Computed values

a-In-Ga-O (cation ratio In:Ga = 1:2), In atom (bonded to 5 O at 2.08 to 2.22 Å), no defects, quench #4
functional: LAK on r2SCAN geometries
remark: such values missed their lab check, which had only other elements; a learned potential made the glass
quadrupole coupling constant C_Q of ¹¹⁵In: 299 MHz

Ta(CH3O)4(NH2)* → Ta(CH3O)3(NH2)* + CH3O* on the N-terminated ε-TaN(10-11) surface
functional: harmonic transition-state theory on rev-vdW-DF2
remark: this method missed its lab check on barriers; a bond is so stretched that an adsorbate may be little more than its pieces
log10 of the rate constant of the forward reaction in s⁻¹ at 200 °C: 12.0
log10 of the rate constant of the forward reaction in s⁻¹ at 300 °C: 12.2
log10 of the rate constant of the forward reaction in s⁻¹ at 400 °C: 12.3

m-hafnium dioxide, Li interstitial complexed with In substituting for Hf, lowest-energy configuration for each charge state
functional: HSE06
remark: the supercell may bias an open shell's anisotropy; not checked against measurements
shift of the defect formation energy on -1.5% hydrostatic volume change, q = +1, Fermi level pinned at the valence band maximum: 117 meV
shift of the defect formation energy on +1.5% hydrostatic volume change, q = +1, Fermi level pinned at the valence band maximum: -123 meV
change in defect formation energy at -2% biaxial strain in the (001) plane for charge state +1, with the Fermi level at the VBM: 145 meV
change in defect formation energy at +2% biaxial strain in the (001) plane for charge state +1, with the Fermi level at the VBM: -218 meV
change in defect formation energy at -1% strain under uniaxial stress along [100], charge state +1, Fermi level at the VBM: 56 meV
change in defect formation energy at +1% strain under uniaxial stress along [100], charge state +1, Fermi level at the VBM: -60 meV

NH2/a-Si3N4 (4.3 F nm⁻², 4.3 NH nm⁻²), non-dissociative adsorption, θ = 0.86 nm⁻²
functional: rev-vdW-DF2//r2SCAN+rVV10
remark: not checked against measurements; one small patch, and a learned potential made the glass; the surface is metastable, as it has a lower form; a bond of the surface opens
binding energy to the surface (negative if bound): -1.84 eV